| formula | space group | method | compression modulus [GPa] |
|---|---|---|---|
| AsS5F | P1, triclinic | r2SCAN+rVV10 | 20 |